Calculated properties

Compound & Space group & Case & Functional & Result \\
\hline
Ba2PbTe3 & P-3m1 & under biaxial strain of +1% in the (0001) plane & HSE06 & CBM effective mass 0.28 m_e \\
CsPdO6Br & P312 & under biaxial strain of +1.5% in the (11-20) plane & DD-r2SCANH & computed band gap 3.83 eV \\